Simulation summary

Formula  Theory  Shortest bond from adsorbate Ta to surface N [Å]  Shortest bond from adsorbate Ta to surface Ta [Å]  Shortest bond from adsorbate C to surface Ta [Å]  Shortest bond from adsorbate H to surface Ta [Å]  Shortest bond from adsorbate N to surface Ta [Å]  Longest Ta-N bond length within the adsorbate [Å]
Ta(N(CH3)2)5(NH) adsorbed on N-terminated ε-TaN(10-11)  rev-vdW-DF2  2.56  3.18  2.73  2.11  2.15  2.56